Cu3Sb [Fm-3m] by r2SCAN -> transport spin polarization (negative if minority spins dominate) 0.0 %, ωp,min over all directions 4.81 eV, largest plasma energy ħω_p along any direction 4.81 eV, electron mean free path–resistivity product λρ_0 16.6 10⁻¹⁶ Ω m², resistivity times electron mean free path along the axis where the product is smallest 16.6 10⁻¹⁶ Ω m², resistivity–mean free path product along the least favorable axis 16.6 10⁻¹⁶ Ω m²
CrB-type vanadium monoboride by PBE -> density ρ 5.65 g cm⁻³, signed distance to the hull of all other phases (positive above) -53 meV/atom, E_coh per atom 6.67 eV atom⁻¹, density of states at the Fermi level 0.31 per eV per atom [lab value: density 5.6 g/cm³]
KLuZn2Ge2 [#187] by r2SCAN -> cell volume per atom 23.3 Å^3/atom
SiTeO4 [#62] by HSE06 -> theoretical band-gap energy 5.02 eV
Na2Au [#63] by r2SCAN -> net spin moment 0.00 Bohr magnetons per atom
PbZr(AsO4)2 [#82] by HSE06 -> theoretical direct gap Eg^dir 3.64 eV
Rb2HgS2 [#139] by r2SCAN -> clamped-ion dielectric permittivity ε(∞) 3.11
PbYO2Cl [#107] by HSE06 -> theoretical band-gap energy 4.18 eV
CsTaB2O6 [#31], gap: G0W0 by the Bethe-Salpeter equation (on r²SCAN's bands) -> BSE binding energy of the lowest singlet exciton 0.951 eV, first bright exciton energy above S1 200 meV, E(first non-dark singlet) − E(S1) 23 meV, total oscillator strength density of the lowest-lying bright exciton 0.32 per nm³, f_osc (first bright exciton, optimal polarization) 1.0 per nm³, exciton singlet–triplet splitting 236.4 meV
Th2SiO6 [#5] by HSE06 -> theoretical band-gap energy 6.27 eV
Y2ZrO5 [#2] by LDA -> density ρ 5.62 g cm⁻³
PbAl2S4 [#97] by DD-r²SCANH with spin-orbit coupling -> theoretical band-gap energy 2.62 eV
NaYI4 [P2/m] by r2SCAN -> electron effective mass m* 1.02 m_0
LiBaSb [#194] by r²SCAN+rVV10 -> density ρ 4.66 g cm⁻³, signed distance to the hull of all other phases (positive above) -70 meV/atom, E_coh per atom 3.36 eV atom⁻¹
MoO3 [C2221] by r²SCAN+D4 (remark: or more) -> electron effective mass in the heaviest direction 50 m_0, largest principal effective mass of holes 50 m_0
MgSnF4 [#15] by r²SCAN+rVV10 -> E_f -3.13 eV atom⁻¹